amorphous SiO$_2$ slab bearing 4.1 OH per square nanometer of surface, band of the bend of OH bonded to Si (the lower in wavenumber of 2 such; 2 modes per cell) at the reacting site after the step O-H* + SiMe3(OMe) → O-SiMe2(OMe)* + CH4, 1.5 nm² per periodic cell
functional: r²SCAN+rVV10
remark: such values missed their lab check in r2SCAN+rVV10; one small patch, and a learned potential made the glass; the product may have lower forms
harmonic vibrational frequency of the band's lowest mode: 1062 cm-1
highest harmonic frequency in the band: 1095 cm-1